Computed values

MS2 predicts that CsH2I in Pmmn, #59 (+1.6% biaxial strain in the (001) plane) has a mean atomic volume of 32.3 Å³/atom.
mBEEF gives BaBe2Sb2 in I4/mmm, #139 a mean atomic volume of 24.4 Å³/atom.
HSE06 gives W2RuAg in Cmmm, #65 a formation energy of 0.51 eV/atom.
LDA predicts that TaPd2 in Immm has a lowest ω_opt(Γ) (< 0 if imaginary) of 124.5 1/cm.
HISS gives Cd3S2Te in R3m, #160 a calculated direct band gap of 1.155 eV.
WC gives MoCo in Pmma, #51 a N(E) within ~0.2 eV of E_F of 0.911 states/eV per atom and a mean Fermi velocity ⟨v_F⟩ of 3.829 10⁵ m/s.
PBEsol gives CaAsPN4 in Cc, #9 a harmonic mean of the directional hole effective masses of 1.640 m0, a Hill shear modulus of 47.51 GPa, a Young's modulus (Voigt–Reuss–Hill average) of 119.5 GPa, a highest Gamma-point phonon wavenumber of the calculated cell of 1028 1/cm, a ΔE_mix vs. Cc CaP2N4 and Cc CaAs2N4 of 12.3 meV atom⁻¹ and a ν (Hill average) of 0.258.
PBEsol gives LaAgSn in F-43m, #216 a ν (Hill average) of 0.311, a longitudinal sound speed in the polycrystalline material of 3.850 km s⁻¹, a transverse acoustic velocity v_T in polycrystalline form of 2.018 km s⁻¹ and a Θ_D (elastic) of 223.4 K.
HSE06 gives Mg2HgZn2Te5 in R3m, #160 (at 0.5 GPa) a mean atomic volume of 31.8 Å³/atom.
r2SCAN+D3(BJ) gives Zr4S5Se3 in Pm, #6 an average electron effective mass of 0.71 m0.
r2SCAN gives Li2LuBiTe4 in P2/m, #10 (remark: doubtful) an average electron effective mass of 0.25 m0.
r2SCAN predicts that Ga2Si2S3O3 in P1, #1 has a lowest ω_opt(Γ) (< 0 if imaginary) of 96.49 1/cm, an orientationally averaged electronic relative permittivity ε_r,∞ of 5.154 and an orientationally averaged refractive index in the long-wavelength limit of 2.270.